Calculations on the GeSiO4 (001) surface [P2_1/c] (4.7 Å thick film) with PBE0@PBE yield a calculated band gap of 7.03 eV.

Calculations on the FeCo2Ni2 (100) surface [C2/m] (3.5 Å thick film) with DFT-PBEsol yield a calculated band gap of 0.00 eV.

With BLYP, we obtain for t-zirconia a calculated band gap of 4.06 eV. As measured, it has a band gap of 5.78 eV (tetragonal, direct).

With DFT-PBEsol, we obtain for the HgZnSSe (11-20) surface [P3m1] (6.1 Å thick film) a calculated band gap of 1.65 eV.

Calculations on gallium arsenide with DFT-r2SCAN yield a calculated band gap of 0.84 eV. As measured, it has a band gap of 1.42 eV (300 K).

With HSEsol, we obtain for the tungsten dinitride (11-20) surface [P-6m2] (5.8 Å thick film) a calculated band gap of 0.00 eV.

Calculations on Pb4SnSeTe4 [R3m] with DFT-PBEsol yield a calculated band gap of 0.38 eV.

With vdW-DF-cx, we obtain for the hafnium oxide (100) surface [P4_2/nmc] (8.9 Å thick film) a calculated band gap of 3.36 eV. Experiment gives bulk HfO2 (monoclinic, P21/c) a band gap of 5.7 eV.